Calculated properties

1. T-phase (P4mm) PbTiO₃ (001) layer between two grounded Pt (001) contacts, 17 cation planes thick, ending in TiO2, fcc Pt strained to fit the film, abrupt single-domain model, with Sn in place of all the outermost cations at its top interface, polarized toward the top interface, planes counted from the interface that the polarization points away from: r2SCAN+rVV10 (remark: not checked against measurements) out-of-plane polar cation–anion displacement in cation layer 1 0.34 Å, out-of-plane polar cation–anion displacement in cation layer 2 0.56 Å, out-of-plane polar cation–anion displacement in cation layer 3 0.40 Å, out-of-plane polar cation–anion displacement in cation layer 4 0.57 Å, out-of-plane polar cation–anion displacement in cation layer 5 0.39 Å, out-of-plane polar cation–anion displacement in cation layer 6 0.58 Å
2. short-circuited metal-insulator-metal stack (metal: Pt(111), insulator: wurtzite Al₀.₆₇Sc₀.₃₃N(0001)), 8 cation planes thick, ordered alloy with zigzag chains of the rarer cation, fcc Pt strained to fit the film, single domain, with 1 N added for each outermost cation at its top interface, polarized toward the top interface, planes counted from the interface that the polarization points away from: r2SCAN+rVV10 (remark: not checked against measurements) out-of-plane polar cation–anion displacement in cation layer 1 0.43 Å, out-of-plane polar cation–anion displacement in cation layer 2 0.51 Å, out-of-plane polar cation–anion displacement in cation layer 3 0.50 Å, out-of-plane polar cation–anion displacement in cation layer 4 0.50 Å, out-of-plane polar cation–anion displacement in cation layer 5 0.50 Å, out-of-plane polar cation–anion displacement in cation layer 6 0.49 Å